DFT results

reaction H2* → 2 H* on Si-terminated tetragonal MoSi2(112) precovered with 14.5 O per nm², periodic surface cell of 1.24 square nanometres; optB88-vdW//rev-vdW-DF2 (remark: the same calculation in rev-vdW-DF2 missed its lab check on clean surfaces' barriers; the layer has a lower arrangement that the search missed; the surface itself rearranges; may include a further rebuilding of the surface; it binds differently on the clean surface); energy of the transition state less that on the clean surface, both relative to the gas: 0.24 eV
beta-silicon nitride, Al-H pair (Al$_{Si}$–H$_{i}$), charge 0, C1 symmetry, local vibrational mode: the 4th highest of 5, mostly of atoms other than the defect's H, in a phonon gap; r²SCAN (remark: its lab check passed, but had no case like this); isotope shift of the harmonic wavenumber (D in place of the defect's H): -23.5 cm-1; harmonic H/D wavenumber ratio (D in place of the defect's H): 1.030; isotope shift of the harmonic wavenumber (¹⁵N in place of ¹⁴N at an N 1.06 Å from the defect's H): -17.9 cm-1